DFT-PBEsol gives rhombohedral KNbO$_{3}$ (No. 160) ((10-10)-plane biaxial strain: +1%) a lattice constant c of 7.015 Å, a density of 4.604 g/cm³, a mean distance to the nearest neighbour of 2.068 Å, a shortest distance from O to its first shell of neighbours of 1.881 Å, a longest distance from O to its first shell of neighbours of 2.174 Å and a strain normal to the (10-10) plane of -0.794 %. When unstrained KNbO3 (Amm2) is measured, the density is 4.64 g/cm³ (298 K).

DFT-r2SCAN gives Ga$_{2}$Nb$_{3}$W$_{3}$ (No. 155) ((11-20)-plane biaxial strain: +1%) a lattice constant c of 8.809 Å, a density of 12.31 g/cm³, a mean distance to the nearest neighbour of 2.605 Å, a shortest distance from W to its first shell of neighbours of 2.522 Å and a longest distance from W to its first shell of neighbours of 3.176 Å.

DFT-r2SCAN gives GePt$_{4}$Te$_{5}$ (No. 166) ((11-20)-plane biaxial strain: -1.2%) a lattice constant c of 47.63 Å, a density of 11.39 g/cm³, a mean distance to the nearest neighbour of 2.746 Å, a shortest distance from Te to its first shell of neighbours of 2.714 Å, a longest distance from Te to its first shell of neighbours of 2.908 Å and a strain normal to the (11-20) plane of 1.175 %.

DFT-r2SCAN gives WNi4 (I4/m) (+2.4% uniaxial strain along [110]) a lattice constant c of 3.471 Å, a density of 12.12 g/cm³, a mean distance to the nearest neighbour of 2.492 Å, a shortest distance from Ni to its first shell of neighbours of 2.489 Å, a longest distance from Ni to its first shell of neighbours of 2.599 Å and a mean transverse strain of -0.794 %. Measurements on unstrained WNi4 (tetragonal b.c., ordered, I4/m) find a = 5.73, c = 3.553 Å (X-ray diffraction).